Calculations on one extra Mg atom in hexagonal Ti2AlC (#194) (on an Al site, having kicked out the Al atom) with r²SCAN yield a magnetic moment of Mg of 0 μB, a relaxation volume of 17.1 Å³, a shortest Mg-Al distance of 2.86 Å and a shortest Mg-Ti distance of 2.91 Å.